Calculated properties

Formula & System & Functional & Remark & Result \\
\hline
W_Hf near the a-HfO$_2$/monolayer WSe$_2$ interface & 3.4 Å deep in the a-HfO$_2$ layer measured from interface 1, bonded to 6 O & r2SCAN+rVV10 & one site in one model; the same calculation in HSE06 missed its lab check & E(+2/+1) − E$_v$, 1L-WSe$_2$ 0.42 eV; E(+1/0) − E$_v$, 1L-WSe$_2$ 1.08 eV \\
O vacancy near the interface of amorphous Al$_2$O$_3$ on one-layer WSe$_2$ & 5.8 Å deep in the a-Al$_2$O$_3$ layer measured from interface 1, bonded to 4 Al & r2SCAN+rVV10 & one site in one model; a metastable level in HSE06; the same calculation in HSE06 missed its lab check & E(+1/0) − E$_v$, 1L-WSe$_2$ 1.16 eV \\
F-decorated V_N near the interface of h-BN on 1L WSe$_2$ & 1.9 Å into the h-BN from interface 1 & r2SCAN+rVV10 & one site in one model; one charge is only metastable; includes a wider rearrangement of the stack; its depth differs with its charge; the same calculation in HSE06 missed its lab check & E(+2/0) − E$_v$, 1L-WSe$_2$ -0.11 eV; E(+1/0) − E$_v$, 1L-WSe$_2$ -0.56 eV \\